formula	symmetry	system	method	phonon thermal conductivity in the a direction inside one 100 nm grain [W/m-K]	b-axis lattice thermal conductivity of a single 100 nm grain [W/m-K]	κL along c in a single 100 nm grain [W/m-K]
Ca2MnN3	P-1	at 300 K	r²SCAN	2.4	3.6	3.8
orthorhombic Ba₃GaS₄Br	Pnma, orthorhombic	at 300 K	r2SCAN+rVV10	0.60	0.77	0.62
monoclinic BaCuCrTe₃	P2₁/m, monoclinic	at 600 K	r2SCAN+rVV10	0.53	1.2	0.55
CuAlHfS4	Imma	at 300 K	r²SCAN	2.3	2.4	1.6
rhombohedral KGdS₂	R-3m, rhombohedral	at 300 K	r2SCAN+rVV10	4.5	4.5	1.6
orthorhombic KNaMnO₂	Cccm, orthorhombic	at 300 K	r2SCAN+U	1.2	1.2	1.8
ZnMnSnO4	P4122	at 600 K	r2SCAN+U	2.3	2.3	2.5
tetragonal NaLi₃GeO₄	I4₁/a, tetragonal	at 300 K	r²SCAN	1.6	1.6	1.8